Calculations on Pt on Ir's site in Ir (space group Fm-3m) with LAK + defect scattering theory (remark: spin-orbit coupling would change it) yield a specific residual resistivity (dilute limit) of 0.766 μΩ cm per at.%.
With HSE06 band edges on the r2SCAN+rVV10 line-up, we obtain for a short-circuited metal-ferroelectric-metal capacitor of P4mm PbTiO3(001) with SrO-terminated SrRuO3(001) as the metal (17 cation planes thick, ending in TiO2, cubic perovskite SrRuO3 strained to fit the film, abrupt single-domain model, with Hf in place of all the outermost cations at its top interface, polarized toward the top interface) (remark: this method missed its lab check; sensitive to spin; a band edge is near the Fermi level in r2SCAN+rVV10, so carriers may spill into the film) a conduction-band offset from the electrode Fermi level (P away from the interface) of 2.15 eV, an electron Schottky barrier height with polarization pointing toward the interface of 0.66 eV, a hole SBH at the interface on the tail side of the polarization vector of 0.71 eV and a hole Schottky barrier height with polarization pointing toward the interface of 2.20 eV.
Calculations on an isolated pair of neutral Fe and Ni atoms (lowest electronic state found, the interaction energy over the bare nuclei's repulsion) with scalar-relativistic r2SCAN (remark: not checked against measurements) yield a V(r)/[Z₁Z₂e²/(4πε₀r)] at a separation of 1.2 Å of 0.00260, a V(r)/[Z₁Z₂e²/(4πε₀r)] at a separation of 1.3 Å of 0.00160, a V(r)/[Z₁Z₂e²/(4πε₀r)] at a separation of 1.4 Å of 0.000905, a V(r)/[Z₁Z₂e²/(4πε₀r)] at a separation of 1.5 Å of 0.000429, a V(r)/[Z₁Z₂e²/(4πε₀r)] at a separation of 1.6 Å of 0.000106 and a V(r)/[Z₁Z₂e²/(4πε₀r)] at a separation of 1.8 Å of -0.000245.
Calculations on a C atom (bonded to 2 H, C and S) of intact adsorbed EtSH on bare Mo(110) (coverage 0.89 per nm²) with r2SCAN+rVV10 (remark: at best metastable, as a reacted form is lower) yield a d_min(C–H) of 1.09 Å, a largest bonded C–H distance of 1.10 Å, a C-C bond distance of 1.51 Å, a carbon–sulfur bond length of 1.84 Å and a height relative to the topmost heavy atom of the surface before adsorption of 3.3 Å.
Calculations on vacancy-assisted diffusion of substitutional N on O sites in monoclinic hafnia (path: the lowest for long-range travel along one line, charge -1) with PBEsol (remark: a rival form or path lies close; not checked against measurements) yield a migration volume ΔV_m = ∂E_m/∂P of -2.2 Å³, a dE_m/dε for in-plane biaxial strain, (001) plane (ε > 0 in tension) of 12 meV/% and a strain derivative of the migration barrier for uniaxial stress along [100] (tensile strain positive) of 5 meV/%.
Calculations on Mg at an Ru site in a-Ru50Ta50 (average over sites) with PBEsol on r2SCAN geometries (remark: not checked against measurements; a learned potential made the glass; only 2 sites gave a value) yield an E_sub with μ_Mg and μ_Ru set to the bulk elements of 1.07 eV.
Calculations on the reaction N-H* + N-SiCl3* → (N)2SiCl2* + HCl (later ligand exchange; following N-H* + SiCl4 → N-SiCl3* + HCl; the grafted Si is bonded to one NH of the surface) on β-phase Si3N4(0001) with surface group densities of 6.0 nm⁻² (NH2) and 6.0 nm⁻² (NH) (surface supercell of 1.50 nm²) with ωB97M-V//r2SCAN+rVV10 with a CCSD(T) cluster correction (remark: r2SCAN+rVV10 missed its lab check on barriers) yield an E_act of 2.16 eV and a reverse barrier from the adsorbed products of 1.77 eV.
With r2SCAN-D4//ωB97X-D3(BJ), we obtain for the gas-phase dissociative electron attachment e⁻ + ZrCp(NMe2) → ZrCp + NMe2⁻ (remark: not checked against measurements; a ground state's spin is unsure) a 0 K thermochemical limit for the reaction of 3.20 eV.
With HSE06, we obtain for an adatom of Pt on free-standing monolayer 2H-WSe2 (remark: not checked against measurements) a binding energy of the free neutral atom to the sheet (positive if bound) of 1.94 eV.
Calculations on the gas-phase reaction NbMe5 + NH3 → NbMe4(NH2) + CH4 with PBE0-D3(BJ) yield an absolute value of the TS imaginary frequency of 1334 cm-1, a d(N-H) of the breaking bond in the transition state of 1.315 Å, a d(Nb-C) of the breaking bond in the transition state of 2.471 Å, an internuclear distance of the partially formed C-H bond in the activated complex of 1.377 Å and an internuclear distance of the partially formed Nb-N bond in the activated complex of 2.173 Å.
With ωB97M(2)//PBE0-D3(BJ), we obtain for the gas-phase reaction NbCl4(OMe) → NbCl4 + OMe (remark: not checked against measurements) a ΔH_diss(298 K) of the bond of 329.0 kJ/mol.
Calculations on Ag on Ti's site in amorphous Ti38B25N37 (mean over sites) with r2SCAN (remark: not checked against measurements; a learned potential made the glass; only 2 sites gave a value; sites were chosen for an easy hop of the host's atom) yield a binding energy to a neighboring Ti vacancy (positive = attractive) of 0.40 eV.
Calculations on the reaction BH3(g) → BH2* + H* (dissociative adsorption) at the two atoms of one dimer (bare Si and bare Si) on clean Si(001)-2×1, with one Ga atom just under the site (2.36 nm² cell) with rev-vdW-DF2//r2SCAN+rVV10 (remark: not checked against measurements) yield an adsorption energy of the reactant before it reacts (negative values mean binding) of -1.95 eV and an energy of reaction, from isolated reactants to product of -1.87 eV.
With r2SCAN with semicore states, we obtain for an O atom (bonded to 1 In, 1 Ga and 2 Zn at 1.87 to 2.20 Å) (the higher in coupling of 2 such) in amorphous In-Ga-Zn oxide (In:Ga:Zn = 3:1:2) (defect-free, quenched sample 6) (remark: such values missed their lab check; a learned potential made the glass) a nuclear quadrupole coupling constant C_Q of ¹⁷O of 1.97 MHz.
With ωB97M-V//ωB97X-D3(BJ), we obtain for the gas-phase EI fragmentation pathway SnCl2Br + e⁻ → SnClBr + Cl⁺ + 2e⁻ (remark: not checked against measurements) a 0 K thermochemical limit for the reaction of 14.89 eV.
Calculations on AlCl adlayer on the Al/Ir-terminated IrAl(110) surface (A = 1.02 nm²) with optB88-vdW//rev-vdW-DF2 (remark: not checked against measurements; the surface itself rearranges) yield an average chemisorption or physisorption energy per adsorbate at 9.8 per nm², negative if bound of -2.62 eV.
Calculations on LaPd (space group Cmcm) with PBEsol (remark: not checked against measurements) yield a Fermi surface area (both spin channels included) of 25.3 Å⁻², an average Fermi velocity of 5.68 ×10⁵ m/s and a density of states at the Fermi level of 0.701 states/(eV atom).
With HSE06 ΔSCF on r2SCAN+rVV10 geometries, we obtain for a C atom (in C6H19GaHfN3O2; bonded to 3 H and N; one of 6 alike) of the adsorbed product of the step Ga-O-H* + Hf(NMe2)4 → Ga-O-Hf(NMe2)3* + HNMe2 (earlier: GaMe3 binds at O-H and loses Me as CH4, then H2O replaces the grafted group's Me with OH, releasing CH4 (twice)) on α-cristobalite SiO2(101) with 4.9 single silanols per nm² (coverage 0.61 per nm²) (remark: not checked against measurements; the product may have lower forms) a C 1s core-electron binding energy shift (ΔCEBE) relative to C coordinated by 3 H and one N in the free TDMAH molecule of 0.20 eV.
Calculations on the gas-phase dissociative ionization e⁻ + SiMe2(SMe) → SiMe(SMe)⁺ + CH3 + 2 e⁻ with r2SCAN-D4//ωB97X-D3(BJ) (remark: not checked against measurements) yield a 0 K thermochemical limit for the reaction of 9.90 eV.
Calculations on a free-standing (100) film of 4 cation layers cut from rock salt (Fm-3m) AlN (bare) with one-shot HSE06 on r2SCAN+rVV10 orbitals and geometries (remark: not checked against measurements; the k-mesh can miss a band edge) yield an electron affinity (EA) based on the bulk conduction band edge, averaged over the top and bottom surfaces of -0.62 eV.
With r2SCAN, we obtain for a Ga atom (neighbours O at 1.82, 1.83 and 1.84 Å; nearest metal Zn at 2.79 Å; 1.87 Å from the defect) with the most spin in its sphere at an O vacancy (charge +1; the missing O was bonded to 1 In, 2 Ga and 1 Zn; nearest metals Ga at 1.9 Å, Zn at 2.0 Å, In at 2.3 Å, Ga at 2.5 Å and Ga at 3.1 Å) in amorphous In-Ga-Zn oxide (In:Ga:Zn = 1:2:1) (remark: a learned potential made the glass; this form is never the stable one in HSE06) an integrated s spin density within the atom's PAW sphere of 0.039 electrons, a p component of the local spin magnetization in the PAW sphere of 0.058 electrons and a local d spin magnetization in the PAW sphere of 0.016 electrons.
Calculations on the reaction Hf-N + NH3 → Hf-NH2 + H-N of one molecule with one Hf-N bond in vitreous Hf2Si2O5N2 (mean of representative bonds, n = 3) with r2SCAN+rVV10 (remark: this method missed its lab check on reaction energies; a learned potential made the glass; the search is unsure in glasses with a metal; at some sites the attacked bond doesn't fully break; at some sites it includes a lasting rearrangement of the glass) yield a ΔE_r with respect to the isolated gas molecule and the empty glass host (exothermic if < 0) of 0.37 eV.
With transition-state theory on optB88-vdW//r2SCAN+rVV10, we obtain for the reaction O-H* + Hf(NMe2)4 → O-Hf(NMe2)3* + HNMe2 (Hf(NMe2)4 = tetrakis(dimethylamido)hafnium) at a full inhibitor layer of acetic acid (bound by AcOH + OH* → C2H3O2* + H2O; 4.5 per nm²), less one molecule per cell, on hydroxylated m-ZrO2(-111) with 4.5 × 10¹⁴ bridging OH/cm² (1.33 nm² surface unit cell, gas-phase pressure of 10 Pa) (remark: not checked against measurements; from a constrained structure, not a true saddle; with estimated vibrations) a log10 of the net rate per site in s⁻¹ at 150 °C, ignoring competing reactions of 4.1, a log10 of the net rate per site in s⁻¹ at 250 °C, ignoring competing reactions of 3.8 and a log10 of the net rate per site in s⁻¹ at 350 °C, ignoring competing reactions of 2.1.
With RPBE, we obtain for a lone W ad-atom on Ru(0001) (remark: the same calculation in r2SCAN+rVV10 missed its lab check on barriers) a hopping barrier along the easiest diffusion direction of 0.610 eV.
With HSE06-D3(BJ)//r2SCAN+rVV10, we obtain for the etch step *OH + *OH → *O + H2O(g) (H2O forming from OH and a neighbouring OH; once the site has reacted with 2 HBr) on pristine (0001) facet of α-Al2O3 (in-plane cell area of 1.37 nm²) (remark: not checked against measurements; may include halogens' moves to other cations; other bonds change too; the initial surface may have a lower form) a reaction energy (to the separated products, at the best site found) of 2.74 eV.
Calculations on the etch step NF3(g) → 3 F (each on 1 Ga) + N (on 1 N), which frees N2 (NF3 breaking its N-F bond) on bare GaN(10-10) (0.99 nm² cell) with HSE06-D3(BJ)//r2SCAN+rVV10 (remark: not checked against measurements) yield a ΔE_ads prior to reaction (< 0 when bound) of -0.32 eV and a ΔE_rxn from isolated reactants to product of -8.06 eV.
Calculations on the complex of two aluminum atoms replacing two rhodium atoms in Rh (rhodium metal) (space group Fm-3m) (supercell of 108 sites, pair distance 3.80 Å, ideal sites 3.81 Å apart, 4 shared host neighbours) with RPBE on rescaled r2SCAN geometries (remark: the same calculation in r2SCAN missed its lab check on indium's pairs in Cu and Ag) yield a binding energy E_b (positive values indicate an attractive interaction) of -0.087 eV.
Calculations on gaseous Os(OH)4 (name: tetrahydroxoosmium) with ωB97M-V//ωB97X-D3(BJ) (remark: a ground state's spin is unsure) yield a positive-ion energy change on relaxing from the neutral's geometry of -1.11 eV and an energy change of the anion on relaxation from the neutral geometry of -0.54 eV.
Calculations on a full inhibitor layer of butanethiol (bound by BuSH + OH* → C4H9S* + H2O) on a-TiO2 (4.1 OH/nm²) (2.7 molecules per nm² in a 1.46 nm² surface cell) with r2SCAN+rVV10 (remark: one patch of a glass that a learned potential made; the full layer is unfavourable at 200 °C and 100 Pa) yield a slab HOMO energy vs. vacuum of -5.80 eV and a lowest unoccupied level of the slab relative to vacuum of -4.23 eV.
With r2SCAN-D4//ωB97X-D3(BJ), we obtain for SiH2Br⁺ formation from gas-phase SiH2ClBr (e⁻ + SiH2ClBr → SiH2Br⁺ + Cl + 2e⁻) (remark: not checked against measurements) a 0 K thermochemical limit for the reaction of 12.50 eV.
With r2SCAN+rVV10, we obtain for the reaction Si-C + NH3 → Si-NH2 + H-C of one molecule with one Si-C bond in hydrogen-free silicon oxycarbide glass with 9 atomic percent carbon (simulated as Si42C10O64) (Si–C 1.89 Å, one bond taken as typical, target Si linked to 3 O and 1 C, outgoing C linked to 4 Si at 107°/114°/117° to the bond) (remark: the glass is a bond-switching model) a calculated Γ-point band gap of the cell before the molecule is introduced of 5.45 eV, a calculated supercell band gap at Γ with the unreacted molecule nearby of 5.32 eV, a calculated zone-centre energy gap of the cell at the reaction's saddle point of 3.89 eV and a calculated HOMO–LUMO gap of the product cell at Γ of 4.78 eV.
Calculations on an isolated neutral Ni–Hg atom pair (lowest-energy spin-unrestricted solution found) with scalar-relativistic r2SCAN yield an expectation value of S² at a separation of 1.4 Å of 0.00, an expectation value of S² at a separation of 1.5 Å of 0.00, an expectation value of S² at a separation of 1.6 Å of 0.14, an expectation value of S² at a separation of 1.8 Å of 0.53, an expectation value of S² at a separation of 2 Å of 2.02 and an expectation value of S² at a separation of 2.2 Å of 2.02.